Simulation summary

MnOF2 (P21/c) / r²SCAN / lattice constant a: 7.486 Å / lattice constant b: 4.841 Å / lattice constant c: 5.766 Å / density: 3.541 g/cm³ / mean distance to the nearest neighbour: 1.820 Å / β of the conventional cell: 102.1 °
V2SnO6 (Cm) / r²SCAN / mean distance from Sn to its 6 nearest neighbours: 2.057 Å / mean distance from V to its 6 nearest neighbours: 1.951 Å
Ga7AlSe6S2 (P3m1) / optB88-vdW / computed widest gap near the Fermi level: 1.062 eV / computed gap between filled and empty levels: 1.062 eV
PdP3 (Im-3), As_P center, 1 in every 24 substituted / HSE06 / density of states within about 0.4 eV of the Fermi level: 0.338 states/eV per atom
PdNi3B2 (Fmm2), (110) surface, 7.5 Å film / PBEsol / work function: 5.0 eV
(100) Zr2TiN surface (Immm), film 8.2 angstroms in thickness / r²SCAN / mean distance to the nearest neighbour: 2.115 Å / distance between the film's outermost nuclei: 6.638 Å / shortest distance between two atoms: 2.041 Å
(010) YbH2O2Cl surface (P21/m), film 3.5 angstroms in thickness / r²SCAN / distance between the film's outermost nuclei: 3.963 Å / shortest distance between two atoms: 0.960 Å
wurtzite GaN (P63mc) / HSE06 / computed widest gap near the Fermi level: 3.211 eV / computed gap between filled and empty levels: 3.211 eV [measured: band gap 3.39 eV (2H, direct)]
V3B2 (P4/mbm), Er_V center (12-fold site), 1 in every 18 substituted / PBEsol / density of states within about 0.4 eV of the Fermi level: 0.608 states/eV per atom / spin polarisation near the Fermi level: -20.34 % / net spin moment of the cell: 2.973 μB / largest spin moment on one atom: 2.720 μB
(001) Ni2PtF8 surface (C2/m), film 12.5 angstroms in thickness / HSE06 (remark: not the ground state) / electron affinity: 4.8 eV
HfZrSe3Te (P-3m1), neutral Zr vacancy, 36-atom cell / rev-vdW-DF2 / density of states within about 0.4 eV of the Fermi level: 0.193 states/eV per atom
Cs2AgPbCl6 (Fm-3m) / PBEsol / Poisson's ratio (Hill average): 0.339 / longitudinal speed of sound in a polycrystal: 3.269 km/s / transverse speed of sound in a polycrystal: 1.615 km/s / elastic Debye temperature: 174.1 K
MgZrGa6 (P4/mmm), V_Mg^{0} center, calculated in a cell of 32 atoms / r²SCAN / density of states within about 0.4 eV of the Fermi level: 0.346 states/eV per atom
Sr4Pd6Cu2SnSb7 (Imm2), two solute atoms far from each other / HSE06 / density of states within about 0.4 eV of the Fermi level: 0.329 states/eV per atom
Pt3TaTeSe7 (Pm) / rVV10 / density of states within about 0.4 eV of the Fermi level: 0.402 states/eV per atom
YB2C2 (I4/mcm), Sr substituting for Y, 1 in 8 / optB88-vdW / density of states within about 0.4 eV of the Fermi level: 0.166 states/eV per atom